DFT (r2SCAN) predicts that ZnCdIn4O8 (F-43m) has a formation energy per atom of -1.74 eV/atom.
DFT-LDA predicts that a sheet of 1T-Nb2CS2 (P-3m1) (2 layers) has an electronic density of states near the Fermi level (within about 0.2 eV) of 0.282 states/eV per atom.
DFT (PBEsol) gives RhNi4 (Immm) a theoretical density of 10.07 g cm⁻³, an average nearest-neighbor distance ⟨d_NN⟩ of 2.442 Å, a cell length a of 2.532 Å, a b-axis length of 3.509 Å, a c-axis length of 12.54 Å and an average nearest-neighbor distance around Ni (CN = 12) of 2.501 Å.
HSE06@PBE predicts that a (110)-oriented surface of LiSi2N3 (Cmc21) (t_film = 13.8 Å) has a calculated minimum direct band gap of 5.282 eV.
Experimentally, GaTe (C2/m) has an ionisation energy of 4.95 eV. PBE+D3 predicts that an isolated sheet of monoclinic GaTe (C2/m) (1 monolayer) (remark: doubtful: the k-mesh, or the interpolation on it, may be too coarse) has an E_vac − E_VBM of 4.91 eV.
PBEsol+D3 gives N substituting for O in CdO (P42/mnm) (1 in 16) a net μ_spin per cell of 1.074 μ_B and a highest spin moment of any atom of 0.574 μ_B.
As measured, ZnO (P63mc) has an electron affinity of 4.3 eV (n-type). r2SCAN+D3(BJ) gives the (100) surface of ZnO (P42/mnm) (5.5 Å film) a conduction band minimum below the vacuum level of 3.64 eV.
DFT (r2SCAN) predicts that a (010)-oriented surface of TaNb2N3 (Cm) (t_film = 8.8 Å) has an electronic density of states near the Fermi level (within about 0.2 eV) of 0.488 states/eV per atom.
DFT (r2SCAN) predicts that the neutral v_Al defect in GaAlP2 (R3m) (28-atom host supercell, chemical potentials taken from the elemental phases) (remark: doubtful: it includes the strain energy of another functional's geometry) has a formation enthalpy of 3.35 eV.
DFT (PBEsol) gives P substituting for Se (site 1 of 3) in Pb2Sn4S3Se3 (Pm) (1 in 6) (remark: doubtful) a substitution energy of 1.09 eV.
DFT (PBEsol) gives a (0001)-oriented surface of Cu2Al3 (P-3m1) (t_film = 10.0 Å) an electron work function of 4.20 eV.
DFT (PBE) predicts that the Al_Ge defect in GeSiO4 (I-4) (substituted fraction x = 1/5) has a cell length a of 5.071 Å, a c-axis length of 7.587 Å, a mean dopant–neighbour distance over the 4 closest atoms of 1.753 Å and a relative change in mean atomic volume of 2.962 %.